{"formula": "D019 MoIr₃", "xc": "PET-MAD-S 1.6 (machine-learned potential)", "lowest optical phonon at the zone centre (negative if imaginary) [cm⁻¹]": 91.43}
{"formula": "BiTeF", "sg": "R3̄m, #166", "xc": "HSE", "lowest optical phonon at the zone centre (negative if imaginary) [cm⁻¹]": -141.3}
{"formula": "Ni₂AgGe", "sg": "P4/mmm, #123", "xc": "MACE-MPA-0 (machine-learned potential)", "lowest optical phonon at the zone centre (negative if imaginary) [cm⁻¹]": 68.36}
{"formula": "ScNi₄Ag", "sg": "F4̄3m, #216", "case": "cell parameters taken from NdNi₄Ag", "xc": "PET-OMat-S (machine-learned potential)", "lowest optical phonon at the zone centre (negative if imaginary) [cm⁻¹]": 99.83}
{"formula": "ordered Hf₀.₅Zr₀.₅RuP", "sg": "P4̄m2, #115", "xc": "PET-OMAD-S (machine-learned potential)", "lowest optical phonon at the zone centre (negative if imaginary) [cm⁻¹]": 28.90}
{"formula": "YHf₂TaO₈", "sg": "I4̄m2, #119", "case": "cell parameters taken from YGe₂TaO₈", "xc": "r²SCAN", "lowest optical phonon at the zone centre (negative if imaginary) [cm⁻¹]": -160.5, "mean electronic relative permittivity": 4.469, "long-wavelength refractive index (mean over directions)": 2.114, "birefringence (extraordinary less ordinary index)": 0.102}
{"formula": "HfZrSi", "sg": "P6₃/mmc, #194", "xc": "BEEF-vdW", "lowest optical phonon at the zone centre (negative if imaginary) [cm⁻¹]": 84.95}
{"formula": "Al₇P₃As₃Sb", "sg": "R3m, #160", "xc": "PET-MAD-S 1.6 (machine-learned potential)", "lowest optical phonon at the zone centre (negative if imaginary) [cm⁻¹]": 41.50, "mean lattice thermal conductivity at 300 K [W/(m K)]": 32.13, "lattice thermal conductivity across the c axis at 300 K [W/(m K)]": 39.76, "lattice thermal conductivity along the c axis at 300 K [W/(m K)]": 16.86, "mean lattice thermal conductivity at 300 K with a single isotope of each element [W/(m K)]": 32.30}